Simulation summary

ordered Ga₀.₅Al₀.₅ [P1̄, no. 2]; r²SCAN; imaginary dielectric function ε2 (interband only) at 0.5 eV 183; imaginary dielectric function ε2 (interband only) at 0.75 eV 92; imaginary dielectric function ε2 (interband only) at 1 eV 69; imaginary dielectric function ε2 (interband only) at 1.25 eV 57; imaginary dielectric function ε2 (interband only) at 1.5 eV 53; imaginary dielectric function ε2 (interband only) at 2 eV 18
Y2RhPd [P4/mmm]; r²SCAN (remark: metallic, and in good metals electrons carry most of the heat); carrier thermal conductivity at 300 K according to the Wiedemann–Franz law 68 W/m-K; bulk-to-shear modulus ratio 3.01; vl 4.44 km/s; transverse acoustic velocity 2.13 km/s; mean sound velocity vm 2.40 km/s; Debye temperature 260 K; minimum phonon thermal conductivity 0.64 W/m-K
In₅MgSc₆ [Immm, no. 71]; r²SCAN; shear modulus of elasticity 29.3 GPa; elastic modulus 77.2 GPa; Poisson ratio (ν) 0.32; calculated density 5.39 g/cm³; hydrostatic bulk modulus 69.9 GPa; universal anisotropic index 9.6
Pu₃ScK₄S₈ [R3̄m, no. 166]; r2SCAN+rVV10; calculated band gap 0.70 eV
CaIr2In5 [Immm]; r²SCAN; E_f -0.34 eV atom⁻¹
PuSeF [P2₁/m, no. 11]; r²SCAN; average atomic basin volume of plutonium from Bader analysis 20.4 Å^3; average atomic basin volume of selenium from Bader analysis 38.4 Å^3; average atomic basin volume of fluorine from Bader analysis 14.5 Å^3
(H₃O)Ga(H₅O₂)F₅·2H₂O [Pc, no. 7]; r2SCAN+rVV10; Vzz at the Ga nucleus 3.99 ×10²¹ V/m²; η of the EFG at Ga 0.18; Ga quadrupolar coupling constant CQ (absolute value) 16.5 MHz; Ga NQR frequency ν_NQR (highest line) 8.29 MHz
GdCu3Fe4O12 [Im-3]; r2SCAN+U; shear modulus of elasticity 103 GPa; elastic modulus 265 GPa; Poisson ratio (ν) 0.29; calculated density 6.31 g/cm³; hydrostatic bulk modulus 210 GPa; universal anisotropic index 0.00
BeLuRbF₆ [P2₁/m, no. 11]; r²SCAN; band gap Eg neglecting spin-orbit coupling (r2SCAN) 7.89 eV
HfMgN₂ [Pnma, no. 62]; r²SCAN; b-axis hole effective mass 0.20 m₀; m*h,∥c 1.1 m₀; mh* along a 1.3 m₀
KOs2O6 [Fd-3m]; r²SCAN; modulus of the Os atomic spin moment with SO coupling 0.59 μB
Zr₃MnRb₂S₈ [R3m, no. 160]; r2SCAN+rVV10; hole effective mass in the ab plane 1.6 m₀